Calculated properties

## (11-20)-oriented trigonal Rh2CoAl surface [P3m1], 5.4 Å film
r²SCAN results
average DOS within approximately ±0.2 eV of the Fermi level: 0.801 states/eV per atom
spin polarization near the Fermi level: -40.50 %
largest on-site spin moment: 2.067 μB

## (11-20)-oriented rhombohedral BaCu2In surface [R-3m], 9.0 Å film
r²SCAN results
average DOS within approximately ±0.2 eV of the Fermi level: 0.620 states/eV per atom

## trigonal Sr6Rh2Ag [P-31m]
SevenNet-0 (machine-learned potential) results
bulk modulus K: 21 GPa

## rhombohedral TlSbO3 [R-3], neutral Vac_O, 30-atom cell
HISS results
calculated maximum gap around the Fermi energy: 2.634 eV
calculated E_gap (HOMO-LUMO): 2.634 eV